{"compound": "CaLuGaO4", "space_group": "Pnma", "method": "r2SCAN", "hole mass (along a) [m_e]": 1.6, "hole mass (along b) [m_e]": 2.5, "hole mass (along c) [m_e]": 3.3}